{"formula": "disilicon dinitride oxide (Si₂N₂O)", "sg": "#36", "case": "B(Si), charge -1, C1 symmetry, local vibrational mode: the highest of 3, mostly of atoms other than the defect's B, in a phonon gap", "xc": "r²SCAN", "fraction of the mode's kinetic energy on an N atom 1.61 Å from the defect's B (larger fraction of 2 such atoms)": 0.34, "kinetic energy distribution (KED) fraction for the more weakly contributing of 2 N atoms located 1.61 Å from the defect B": 0.17, "modal KE fraction (N neighbour, 1.60 Å from defect B)": 0.10, "largest single-atom fractional contribution to the kinetic energy of the mode among 3 nearby silicon atoms": 0.08, "fraction of the mode's kinetic energy on a nearby Si atom (2nd largest contribution among 3 such atoms)": 0.07, "modal KE fraction (nearby Si, 3rd highest value of 3)": 0.04}
{"formula": "4H-silicon carbide", "case": "Hᵢ-Oᵢ, 4H polytype, charge +1, Cs symmetry, local vibrational mode: the 4th highest of 7, a bend or wag of H across its bond to C", "xc": "r²SCAN", "kinetic energy distribution (KED) fraction for the H atom in the defect": 0.75, "fraction of the mode's kinetic energy on a C atom 1.09 Å from the defect's H atom": 0.20, "vibration angle of the defect's H atom with respect to the c-axis [deg]": 90}